Calculated properties

According to DFT-r2SCAN, Mn4RuGa5 (space group P4/m) has a mass per unit volume of 7.81 g cm⁻³, an energy relative to the most stable decomposition products of 46 meV per atom, an atomization energy per atom of 3.58 eV atom⁻¹ and an electronic density of states at the Fermi level N(E$_F$) of 0.47 per eV per atom.
Measurements on Mg2CaAs2 (P-3m1) find a density of 3.4 g/cm³ (Al2CaSi2 type, X-ray density). At the DFT-r2SCAN level, trigonal Mg$_2$CaAs$_2$ (space group P$\bar{3}$m1) shows a mass per unit volume of 3.40 g cm⁻³, an energy relative to the most stable decomposition products of -107 meV per atom and an atomization energy per atom of 3.39 eV atom⁻¹.
According to DFT-r2SCAN, orthorhombic Sn$_3$Hg$_3$Dy$_2$ (space group Pmmm) has a mass per unit volume of 11.00 g cm⁻³, an energy relative to the most stable decomposition products of 17 meV per atom and an electronic density of states at the Fermi level N(E$_F$) of 0.40 per eV per atom.
According to DFT-r2SCAN, Mn8Ir (space group I4/mmm) has a mass per unit volume of 8.15 g cm⁻³, an energy relative to the most stable decomposition products of 23 meV per atom, an atomization energy per atom of 3.80 eV atom⁻¹ and an electronic density of states at the Fermi level N(E$_F$) of 0.60 per eV per atom.